First-principles data

Compound & Symmetry & Functional & Remark & E_f [eV atom⁻¹] \\
\hline
Sn₆O & P3̄1c & DFT (r2SCAN) & doubtful: it includes the strain energy of another functional's geometry & 0.0 \\